Relaxed structures from a DFT study of interstitial H near the interface of Al2O3 on In-terminated InAs(001)

They can include metastable forms and reference structures, such as a clean host or a free molecule. Learned potentials proposed many of the starting structures, and made any amorphous part.

A periodic cell (Al62As40H3In48O104, charge +1), relaxed in r2SCAN:
257
Lattice="12.2171 0 0 0 12.2171 0 -0.1269 -0.2775 28.9809" pbc="T T T"
In 3.28 5.362 0.025
In 2.647 0.174 0.371
In 6.206 8.663 0.48
In 11.787 9.181 0.518
In 6.183 2.903 0.583
In 8.925 6.083 0.593
In 9.013 12.019 0.637
As 1.345 4.183 1.444
As 4.365 7.275 1.656
As 1.391 10.591 1.804
As 10.703 1.361 1.872
As 4.401 1.464 1.865
As 7.356 10.538 1.954
As 7.514 4.524 2.119
As 10.576 7.464 2.063
In 0.051 5.846 3.222
In 2.95 8.96 3.221
In 2.844 2.999 3.329
In 9.157 2.927 3.397
In 9.005 9.046 3.447
In 5.89 12.116 3.439
In 5.875 6.014 3.481
In 12.185 12.087 3.461
As 1.477 7.434 4.815
As 1.467 1.422 4.942
As 7.551 1.389 4.867
As 4.388 4.429 4.944
As 10.709 4.444 4.878
As 7.483 7.517 4.944
As 4.42 10.478 4.867
As 10.596 10.554 4.923
In 6.014 2.908 6.404
In 9.096 5.962 6.364
In 12.14 8.958 6.372
In 2.974 12.058 6.424
In 9.056 12.081 6.437
In 12.141 2.913 6.47
In 2.947 5.996 6.487
In 6.005 9.056 6.464
As 4.526 1.353 7.95
As 7.568 4.44 7.906
As 10.608 7.456 7.938
As 1.435 10.519 7.907
As 10.588 1.387 7.957
As 1.438 4.436 8
As 4.534 7.492 7.983
As 7.546 10.567 7.992
In 3.033 9.079 9.446
In 12.124 12.046 9.437
In 2.999 2.892 9.473
In 9.068 2.927 9.474
In 6.069 5.94 9.495
In 12.09 5.918 9.521
In 9.091 8.999 9.472
In 6.053 12.104 9.55
As 1.52 7.478 10.867
As 1.433 1.363 10.973
As 4.554 4.373 11.009
As 7.595 7.462 11.03
As 10.634 10.53 10.986
As 7.587 1.438 11.067
As 10.585 4.366 11.087
As 4.507 10.587 11.058
In 2.992 5.958 12.42
In 0.077 9.021 12.39
In 9.151 -0.117 12.524
In 6.034 8.984 12.535
In 2.967 -0.065 12.563
In 12.132 2.797 12.589
In 9.127 5.973 12.614
In 6.06 2.921 12.656
As 10.905 7.445 13.89
As 1.469 4.431 13.977
As 4.417 7.48 13.981
As 1.45 10.575 14.032
As 7.554 10.609 13.965
As 10.744 1.198 14.236
As 4.46 1.412 14.188
As 7.532 4.511 14.214
In 9.339 9.122 15.131
In 8.902 2.614 15.409
In 3.185 3.277 15.545
In 0.062 5.931 15.581
In 2.965 9.132 15.588
In 5.919 11.928 15.606
In 5.799 5.942 15.665
H 8.352 7.703 15.668
O 7.309 1.341 15.947
In 12.101 11.668 15.862
O 4.749 10.117 16.198
O 11.133 9.842 16.26
O 4.036 4.991 16.514
O 11.033 5.003 16.84
O 6.48 7.527 16.884
O 1.456 6.759 17.011
Al 5.262 8.737 17.199
O 1.427 0.061 17.287
O 3.868 7.688 17.258
O 8.631 9.698 17.335
O 2.348 2.66 17.366
O 9.028 2.633 17.479
O 1.839 9.628 17.547
Al 3.093 6.099 17.583
O 9.86 7.592 17.6
Al 8.074 7.966 17.553
Al 7.276 1.385 17.709
O 8.207 5.264 17.726
O 5.914 0.201 17.78
Al 9.872 5.84 17.758
Al 10.685 9.185 17.841
O 11.478 1.522 17.855
Al 0.961 1.629 17.975
Al 1.329 8.094 18.185
O 8.596 0.428 18.466
O 5.99 9.654 18.481
Al 1.986 11.109 18.487
O 6.719 2.837 18.637
Al 8.267 3.757 18.602
Al 8.797 10.941 18.556
Al 9.979 1.668 18.779
O 10.558 10.733 18.768
Al 5.277 11.215 18.822
O 11.988 8.493 18.941
Al 2.889 3.2 18.98
O 2.595 4.942 18.969
O 3.581 11.177 19.238
O 5.471 5.226 19.303
O 7.633 7.661 19.296
O 2.358 7.435 19.447
O 9.92 5.736 19.525
O 1.581 2.154 19.621
Al 5.741 3.623 19.888
Al 6.344 6.564 19.863
O 0.862 11.598 19.873
O 9.12 2.918 19.953
O 8.211 10.157 19.955
O 4.221 2.691 20.053
Al 6.701 9.182 20.144
Al 11.269 11.5 20.174
O 5.279 7.944 20.282
O 10.588 0.887 20.394
Al 1.921 5.788 20.438
O 0.165 6.194 20.39
O 11.488 3.37 20.489
Al 11.09 5.019 20.593
Al 11.692 7.886 20.615
Al 3.574 7.966 20.631
O 5.799 10.941 20.569
Al 9.036 6.597 20.849
Al 0.798 2.84 21.04
O 9.941 8.099 21.016
O 7.401 6.103 21.233
O 3.051 9.493 21.337
Al 4.132 10.915 21.279
Al 1.535 0.06 21.421
O 6.548 3.662 21.433
O 3.279 0.275 21.522
Al 10.022 2.312 21.462
O 1.687 4.274 21.545
O 3.154 6.503 21.53
Al 8.992 9.71 21.475
O 10.661 10.499 21.523
Al 4.278 1.786 21.682
O 5.965 1.162 21.858
O 10.029 5.435 21.943
O 7.391 8.791 21.894
O 0.415 8.322 21.988
O 0.799 1.474 22.134
Al 6.59 11.742 22.308
O 0.858 11.012 22.384
O 8.301 11.126 22.384
O 8.675 1.564 22.526
Al 7.119 2.457 22.588
Al 1.752 9.444 22.647
Al 6.991 5.187 22.684
O 3.674 2.808 22.939
O 5.083 10.963 22.852
O 10.937 2.985 22.969
Al 4.036 6.397 23.026
O 5.258 5.127 23.103
Al 11.479 10.819 23.078
O 4.896 7.856 23.21
Al 1.579 4.552 23.34
O 8.042 3.968 23.411
O 0.218 5.633 23.416
Al 6.598 8.161 23.362
O 10.862 0.232 23.515
Al 9.005 0.074 23.587
Al 10.688 5.03 23.577
Al 12.06 1.716 23.683
Al 0.104 7.511 23.761
O 7.33 6.59 23.93
O 1.848 8.174 23.903
O 2.717 10.447 23.857
Al 4.721 3.686 23.99
O 7.079 0.019 24.103
O 2.848 5.562 24.093
O 11.67 9.455 24.144
O 6.126 2.578 24.172
O 10.538 6.808 24.174
O 1.027 3.174 24.282
Al 4.158 11.257 24.285
O 6.616 9.203 24.837
O 4.462 0.562 25.093
Al 8.319 3.557 25.087
O 9.117 11.139 25.076
O 9.994 4.237 25.207
Al 2.659 9.174 25.177
O 0.646 0.935 25.268
Al 7.409 10.745 25.285
Al 6.371 1.178 25.362
O 4.474 4.512 25.619
Al 7.351 6.328 25.719
O 0.254 7.592 25.73
O 4.312 10.117 25.684
O 8.118 1.93 25.808
Al 3.382 5.959 25.775
O 3.589 7.743 25.85
Al 1.284 2.515 25.891
Al 10.492 7.03 25.889
Al 12.027 9.38 25.89
O 7.229 4.552 26.118
Al 5.258 8.48 26.078
O 1.487 10.133 26.195
O 5.936 6.934 26.469
O 8.795 6.97 26.48
O 10.418 8.738 26.545
O 11.473 10.993 26.494
Al 0.749 11.826 26.47
O 6.463 11.761 26.456
Al 4.027 1.339 26.631
O 2.762 2.428 26.711
O 5.59 2.183 26.765
Al 5.649 3.975 26.793
Al 10.822 4.088 26.788
Al 9.789 10.779 26.777
O 8.072 9.828 26.942
O 0.151 3.249 26.997
O 11.327 5.78 26.981
O 2.238 5.697 27.108
Al 5.029 10.965 27.088
Al 0.693 6.63 27.183
Al 8.705 1.641 27.483
O 9.371 0.033 27.644
H 7.433 10.172 27.582
O 3.909 -0.087 27.723
O 10.018 2.797 27.726
Al 8.961 8.402 27.664
O 5.481 9.395 27.721
O 0.971 0.462 28.033
H 9.244 4.953 28.159
O 5.046 4.24 28.428
O 0.719 7.725 28.477
O 9.883 9.808 28.666
In 11.905 2.1 28.765
O 7.615 1.497 28.85
O 7.937 7.648 28.903

A periodic cell (Al62As40H3In48O104, charge +1), relaxed in r2SCAN:
257
Lattice="12.2171 0 0 0 12.2171 0 -0.1269 -0.2775 28.9809" pbc="T T T"
In 3.284 5.393 0.109
In 2.694 0.134 0.325
In 9.006 6.164 0.595
In 6.396 8.69 0.633
In 11.921 9.035 0.594
In 6.107 3.008 0.734
In 9.283 11.732 0.664
As 1.365 4.152 1.484
As 4.444 7.322 1.656
As 1.457 10.578 1.816
As 10.72 1.323 1.886
As 4.398 1.421 1.9
As 7.582 4.612 2.131
As 7.52 10.524 2.135
As 10.63 7.433 2.18
In 3.003 8.964 3.244
In 0.089 5.785 3.274
In 9.159 2.922 3.377
In 2.857 2.962 3.36
In 5.926 6.053 3.512
In 0.03 12.081 3.464
In 5.933 12.113 3.462
In 9.112 9.02 3.602
As 1.517 7.424 4.82
As 7.57 1.407 4.881
As 4.419 4.435 4.929
As 10.718 4.395 4.901
As 4.461 10.474 4.891
As 1.486 1.41 4.982
As 7.513 7.511 5.023
As 10.686 10.58 4.993
In 6.023 2.918 6.406
In 9.114 5.918 6.386
In -0.02 8.939 6.401
In 2.997 12.041 6.436
In 9.076 12.092 6.444
In 12.142 2.885 6.498
In 2.974 5.985 6.486
In 6.018 9.056 6.504
As 4.531 1.361 7.946
As 7.565 4.429 7.928
As 10.619 7.445 7.929
As 1.46 10.515 7.93
As 10.586 1.382 7.99
As 1.443 4.435 7.991
As 4.535 7.485 8
As 7.557 10.582 7.999
In 9.088 8.983 9.45
In 12.121 12.027 9.441
In 2.986 2.884 9.459
In 9.057 2.92 9.488
In 6.06 5.929 9.503
In 12.085 5.908 9.507
In 3.033 9.066 9.461
In 6.046 12.11 9.542
As 1.492 7.475 10.859
As 1.41 1.367 10.962
As 4.518 4.373 11
As 7.585 7.461 11.016
As 10.622 10.504 10.97
As 4.492 10.598 11.045
As 7.566 1.436 11.066
As 10.57 4.377 11.081
In 2.938 5.944 12.406
In 0.044 8.997 12.389
In 2.935 -0.066 12.541
In 6.007 8.981 12.497
In 9.117 12.059 12.48
In 12.1 2.798 12.569
In 6.014 2.913 12.628
In 9.117 5.986 12.604
As 4.36 7.5 13.928
As 10.858 7.466 13.918
As 7.512 10.595 13.932
As 1.405 4.44 13.977
As 1.399 10.585 14.009
As 10.686 1.183 14.181
As 4.428 1.398 14.16
As 7.485 4.524 14.164
In 9.268 9.139 15.164
In 8.79 2.56 15.297
In 3.173 3.288 15.481
In 2.911 9.139 15.549
In 0.008 5.942 15.598
In 5.763 5.984 15.584
In 5.867 11.892 15.585
H 8.376 7.642 15.697
In 12.038 11.688 15.819
O 7.201 1.33 15.902
O 4.69 10.127 16.161
O 11.079 9.866 16.276
O 4.02 5.008 16.44
O 6.418 7.573 16.797
O 11.072 5.119 17.002
O 1.433 6.795 16.981
O 3.81 7.702 17.229
Al 5.199 8.757 17.169
O 8.373 9.766 17.219
O 1.361 0.07 17.255
O 2.32 2.693 17.296
O 8.912 2.652 17.358
Al 3.065 6.097 17.5
Al 7.997 8.001 17.517
O 1.811 9.657 17.544
Al 7.21 1.391 17.669
O 11.422 1.586 17.709
O 8.212 5.35 17.742
O 9.803 7.71 17.672
O 5.873 0.181 17.777
Al 0.909 1.671 17.854
Al 9.858 5.947 17.852
Al 10.767 9.19 17.871
Al 1.353 8.109 18.179
O 8.57 0.442 18.372
Al 8.184 3.79 18.492
O 5.792 9.64 18.533
Al 8.709 10.941 18.462
Al 1.923 11.143 18.477
Al 9.922 1.713 18.644
O 6.654 2.839 18.622
O 10.469 10.714 18.745
Al 2.831 3.225 18.934
O 2.583 4.975 18.896
Al 5.196 11.249 18.853
O 12.022 8.514 18.979
O 7.504 7.708 19.233
O 5.491 5.217 19.325
O 3.496 11.25 19.273
O 2.355 7.454 19.448
O 1.509 2.137 19.5
O 9.928 5.862 19.61
O 9.113 3.001 19.793
Al 5.702 3.608 19.924
Al 6.342 6.557 19.909
O 8.144 10.185 19.894
O 0.776 11.572 19.866
O 4.125 2.747 20.064
Al 6.649 9.179 20.108
Al 11.179 11.54 20.124
O 10.561 0.95 20.259
Al 1.945 5.782 20.411
O 0.193 6.231 20.415
O 5.274 7.92 20.428
O 11.425 3.414 20.469
Al 11.112 5.077 20.607
Al 11.673 7.905 20.646
Al 3.556 7.971 20.612
O 5.732 10.977 20.597
Al 0.73 2.799 20.905
Al 9.067 6.593 21.008
O 9.923 8.138 21.066
Al 9.978 2.396 21.314
O 7.416 6.086 21.265
Al 4.068 10.979 21.298
Al 1.461 0.025 21.401
O 1.704 4.186 21.362
O 3.055 9.495 21.368
Al 8.939 9.769 21.424
O 6.455 3.657 21.504
O 3.151 6.517 21.54
O 10.626 10.555 21.514
O 3.179 0.324 21.56
Al 4.116 1.886 21.717
O 5.763 1.216 21.776
O 7.405 8.762 21.812
O 0.711 1.466 22.039
O 10.083 5.436 22.012
O 0.362 8.297 22.068
O 8.652 1.654 22.26
O 8.172 11.152 22.337
Al 6.458 11.827 22.287
O 0.908 10.971 22.432
Al 7.001 2.369 22.667
Al 6.892 5.121 22.685
Al 1.761 9.361 22.665
O 3.432 3.011 22.94
O 10.886 2.999 22.949
O 4.976 10.989 22.9
O 5.152 5.312 23.095
Al 11.484 10.827 23.082
Al 1.793 4.207 23.209
Al 3.782 6.596 23.182
O 0.386 5.381 23.294
Al 6.717 8.1 23.272
Al 8.924 0.219 23.372
O 10.82 0.261 23.401
O 7.935 3.906 23.478
Al 11.994 1.685 23.619
Al 10.841 4.849 23.554
O 2.104 7.805 23.623
O 4.945 7.898 23.587
Al 0.32 7.183 23.666
O 7.097 0.534 23.797
O 7.37 6.55 23.905
Al 4.573 3.895 24.001
O 5.857 2.676 24.146
O 2.648 10.117 24.069
O 0.967 3.011 24.241
O 2.864 5.332 24.151
O 10.846 6.701 24.225
O 11.709 9.541 24.225
Al 4.07 11.058 24.394
O 6.79 9.223 24.63
O 9.019 11.434 24.923
O 4.317 0.427 25.074
Al 8.319 3.654 25.147
O 10.016 4.284 25.228
O 0.56 0.801 25.265
Al 6.365 1.268 25.279
Al 2.277 8.786 25.281
Al 5.142 8.339 25.398
Al 7.537 10.578 25.371
O 4.536 4.573 25.708
Al 7.305 6.399 25.727
O 0.774 7.688 25.689
Al 3.306 5.813 25.848
O 3.506 7.583 25.797
O 4.529 9.989 25.79
O 8.076 2.05 25.858
Al 1.23 2.368 25.856
Al 10.434 6.819 25.894
Al 11.97 9.327 25.951
O 7.216 4.632 26.19
O 6.533 11.805 26.184
O 1.41 10.082 26.335
O 8.785 7.038 26.38
O 5.977 7.221 26.403
O 11.343 10.929 26.534
Al 0.67 11.742 26.513
Al 3.982 1.297 26.561
O 2.73 2.401 26.626
Al 9.672 11.222 26.557
O 5.53 2.139 26.693
Al 5.667 3.906 26.838
Al 10.876 4.056 26.798
O 10.77 8.331 26.792
O 8.409 9.932 26.821
O 11.499 5.721 26.858
O 0.126 3.113 26.977
Al 5.178 11.052 27.035
O 2.231 5.588 27.194
Al 0.776 6.639 27.204
Al 8.624 1.798 27.575
Al 9.13 8.514 27.631
O 3.957 -0.106 27.695
O 9.367 0.205 27.744
O 9.991 2.899 27.8
H 6.944 10.018 27.834
O 0.952 0.411 28.043
H 9.461 5.15 28.142
O 6.011 9.968 28.146
O 5.019 4.22 28.454
O 0.875 7.538 28.632
O 7.466 1.736 28.823
In 11.894 2.067 28.792
O 8.034 7.699 28.819
O 10.025 9.678 28.85

A periodic cell (Al62As40H3In48O104, charge -1), relaxed in r2SCAN:
257
Lattice="12.2171 0 0 0 12.2171 0 -0.1269 -0.2775 28.9809" pbc="T T T"
In 3.27 5.44 0.031
O 10.152 10.032 0.167
In 2.802 0.062 0.256
In 8.843 6.202 0.503
In 11.97 8.997 0.492
In 6.166 2.971 0.576
In 6.199 8.802 0.609
In 9.233 11.895 0.597
As 1.372 4.157 1.427
As 4.439 7.239 1.725
As 4.418 1.461 1.837
As 1.484 10.555 1.76
As 10.749 1.352 1.907
As 10.612 7.368 2.028
As 7.416 10.651 1.993
As 7.542 4.563 2.104
In 0.055 5.766 3.205
In 2.988 8.924 3.199
In 2.854 2.972 3.299
In 9.062 9.036 3.338
In 9.156 2.934 3.359
In 0.031 12.033 3.414
In 5.892 12.16 3.447
In 5.904 5.968 3.531
As 1.469 7.41 4.786
As 1.478 1.397 4.929
As 7.561 1.412 4.877
As 10.705 4.41 4.888
As 7.522 7.539 4.911
As 4.435 10.471 4.854
As 10.618 10.532 4.884
As 4.379 4.392 4.96
In 9.091 5.958 6.335
In 12.137 8.931 6.34
In 6.008 2.897 6.419
In 6.015 9.043 6.436
In 2.973 12.028 6.404
In 9.063 12.058 6.396
In 12.131 2.87 6.456
In 2.927 5.982 6.467
As 4.501 1.335 7.941
As 7.557 4.45 7.9
As 10.596 7.446 7.919
As 1.417 10.5 7.891
As 10.566 1.366 7.953
As 1.409 4.421 7.983
As 4.52 7.486 7.962
As 7.534 10.565 7.974
In 2.958 2.868 9.449
In 9.064 8.979 9.441
In 3.006 9.058 9.434
In 12.104 12.025 9.421
In 9.04 2.918 9.46
In 6.04 5.932 9.485
In 12.059 5.905 9.503
In 6.018 12.085 9.533
As 1.476 7.467 10.861
As 1.393 1.352 10.966
As 7.527 1.444 11.043
As 4.509 4.35 10.978
As 7.562 7.46 11.016
As 10.596 10.514 10.954
As 4.456 10.587 11.048
As 10.543 4.371 11.08
In 2.94 5.918 12.395
In 0.027 9.018 12.382
In 5.998 8.99 12.511
In 9.08 12.07 12.462
In 2.91 -0.074 12.579
In 12.083 2.795 12.572
In 9.079 5.974 12.621
In 5.972 2.894 12.654
As 4.354 7.478 13.914
As 10.836 7.475 13.896
As 7.481 10.635 13.943
As 1.448 4.384 13.981
As 1.348 10.6 14.033
As 10.614 1.215 14.164
As 4.409 1.377 14.228
As 7.415 4.534 14.188
In 9.226 9.138 15.147
In 8.731 2.587 15.332
In 0.02 5.917 15.523
In 2.906 9.12 15.52
In 3.155 3.255 15.61
H 8.237 7.691 15.629
In 5.678 5.981 15.664
In 5.847 11.865 15.7
In 11.94 11.759 15.826
O 7.158 1.329 15.98
O 4.725 10.056 16.1
O 11.007 9.905 16.253
O 3.977 4.992 16.553
O 10.894 5.055 16.718
O 6.387 7.515 16.927
O 1.374 6.683 17.005
O 3.785 7.671 17.127
O 1.248 0.061 17.224
Al 5.167 8.741 17.205
O 8.358 9.752 17.251
O 2.34 2.603 17.417
O 8.938 2.666 17.372
O 1.74 9.588 17.45
O 9.78 7.674 17.549
Al 7.98 8.008 17.546
Al 3.018 6.091 17.645
Al 7.214 1.335 17.747
O 11.428 1.584 17.663
O 8.139 5.303 17.74
Al 9.799 5.894 17.702
Al 10.73 9.172 17.834
O 5.971 0.064 17.915
Al 0.897 1.639 17.987
Al 1.311 8.052 18.132
O 8.636 0.436 18.368
Al 1.877 11.098 18.358
Al 8.184 3.755 18.527
Al 8.687 10.934 18.49
Al 9.962 1.712 18.62
O 5.771 9.618 18.561
O 6.685 2.774 18.696
O 10.446 10.661 18.768
O 11.998 8.474 18.923
O 3.439 11.387 18.92
O 2.578 4.857 19.011
Al 5.12 11.203 18.997
Al 2.832 3.108 19.071
O 2.437 7.344 19.286
O 7.624 7.646 19.297
O 5.512 5.106 19.409
O 9.957 5.855 19.45
O 1.472 2.112 19.663
O 9.13 2.946 19.808
O 0.81 11.48 19.845
Al 6.366 6.488 19.876
O 8.059 10.232 19.92
Al 5.772 3.519 20.042
O 4.197 2.623 20.118
Al 11.225 11.486 20.119
O 10.637 0.913 20.22
O 11.506 3.466 20.207
Al 6.598 9.157 20.166
O 0.208 6.232 20.344
O 5.269 7.818 20.278
Al 11.104 5.085 20.513
Al 1.892 5.667 20.47
Al 3.567 7.889 20.53
Al 11.649 7.869 20.596
Al 9.007 6.698 20.736
O 5.576 10.743 20.747
O 9.907 8.202 20.903
Al 10.091 2.348 21.24
Al 0.585 2.771 21.17
O 7.445 6.084 21.234
O 3.003 9.393 21.245
Al 1.631 -0.118 21.353
Al 8.938 9.764 21.409
O 3.076 6.506 21.504
O 10.65 10.533 21.506
O 3.379 0.023 21.583
O 5.971 1.084 21.625
O 6.7 3.593 21.562
O 1.578 4.233 21.611
Al 4.247 1.609 21.664
O 7.391 8.782 21.819
O 10.12 5.648 21.859
Al 4.144 10.608 21.935
O 0.308 8.298 22.012
O 1.056 1.319 22.12
O 8.333 11.222 22.315
Al 6.641 11.751 22.27
O 8.845 1.758 22.392
O 0.906 10.907 22.435
O 11.336 2.744 22.517
Al 1.718 9.323 22.539
Al 7.103 2.189 22.587
Al 7.062 5.196 22.716
O 3.908 2.669 22.968
O 5.251 5.184 22.966
Al 4.023 6.443 22.975
O 4.857 7.949 23.117
Al 11.483 10.751 23.074
O 5.395 10.943 23.159
Al 6.6 8.215 23.336
Al 1.397 4.61 23.375
Al 9.03 0.234 23.455
O 10.927 0.193 23.494
O 8.511 4.478 23.49
O 0.032 5.669 23.507
Al 0.018 1.567 23.587
Al 10.3 5.286 23.631
O 3.067 10.365 23.636
O 7.182 0.643 23.764
Al 0.019 7.518 23.843
Al 4.832 3.752 23.916
O 1.823 8.21 23.874
O 2.786 5.585 24.026
O 7.178 6.638 23.991
O 6.449 2.953 24.178
O 11.565 9.408 24.217
O 1.053 3.134 24.27
O 10.413 6.938 24.354
Al 4.351 11.266 24.486
O 7.076 9.269 24.587
O 4.528 0.677 25.022
O 8.97 11.516 25.005
Al 8.295 3.716 25.082
Al 2.724 9.16 25.088
O 0.763 0.847 25.2
O 10.084 4.206 25.257
Al 6.559 1.296 25.354
O 4.52 4.586 25.534
Al 7.548 10.494 25.637
Al 3.316 5.914 25.712
O 0.359 7.545 25.734
Al 7.305 6.566 25.795
O 4.296 10.081 25.806
O 8.212 2.105 25.909
Al 1.36 2.439 25.853
O 3.499 7.702 25.89
Al 12.029 9.309 25.958
O 1.503 10.128 26.049
O 7.247 4.745 26.14
Al 10.455 7.002 26.105
O 6.503 11.839 26.26
O 11.465 10.962 26.445
Al 0.789 11.773 26.42
O 8.758 7.235 26.55
Al 9.807 11.359 26.526
Al 4.156 1.368 26.6
Al 4.964 8.469 26.635
O 5.668 2.299 26.674
O 2.82 2.379 26.706
O 5.894 7.031 26.698
Al 10.926 4.05 26.79
Al 5.681 4.095 26.763
H 6.385 9.581 26.797
O 0.163 3.069 26.957
O 8.614 10.143 27.02
O 2.234 5.564 27.053
O 11.378 5.73 27.067
O 10.805 8.488 27.079
Al 0.751 6.58 27.194
Al 5.251 10.874 27.196
Al 8.772 1.886 27.607
O 4.144 -0.045 27.703
O 9.699 0.379 27.726
O 10.057 3.043 27.949
Al 9.123 8.687 27.855
O 1.043 0.357 27.993
H 8.906 5.095 28.02
O 4.736 9.425 28.22
O 5.025 4.282 28.395
O 1.002 7.487 28.612
O 7.591 1.586 28.831
In 11.926 2.015 28.765
O 7.95 7.863 28.975
